Simulation summary

With PBEsol+D3(BJ), we obtain for Au substituting for Hg in Hg3AsS4Br (P63mc) (1 in 12) (remark: doubtful: it includes the strain energy of another functional's geometry) a substitution energy of 1.44 eV. Calculations on vanadium substituting for Mo in scheelite-type CaMoO4 (I4_1/a) (substituted fraction x = 1/8) with hybrid DFT (HSE06) (remark: doubtful: it includes the strain energy of another functional's geometry) yield a substitution energy of 1.44 eV. Calculations on Sn substituting for Sb (next to 4 Al) in In2Al3As3Sb2 (Imm2) (1 in 10) with hybrid DFT (HSE06) (remark: doubtful: it includes the strain energy of another functional's geometry) yield a substitution energy of 1.77 eV. Calculations on S substituting for Se (site 2 of 3) in HgZn2Se3 (Cc) (substituted fraction x = 1/18) with DFT-LDA (remark: doubtful: it includes the strain energy of another functional's geometry) yield a substitution energy of -0.35 eV. With r²SCAN+SOC, we obtain for Sn substituting for In (4-fold site) in Sr2Pd2In3 (C2/m) (1 in 12) (remark: doubtful: it includes the strain energy of another functional's geometry) a substitution energy of -0.20 eV. With r²SCAN+SOC, we obtain for Br substituting for Se in Ti3NSe (Cmcm) (substituted fraction x = 1/6) (remark: doubtful: it includes the strain energy of another functional's geometry) a substitution energy of 2.15 eV. Calculations on In substituting for Ga in BaMnGa2Ge (P2/m) (substituted fraction x = 1/12) with DFT (PBEsol) yield a substitution energy of 0.50 eV. With hybrid DFT (HSE06), we obtain for Hg substituting for Cd in CdZn3Se2Te2 (P3m1) (1 in 4) (remark: doubtful: it includes the strain energy of another functional's geometry) a substitution energy of 0.71 eV.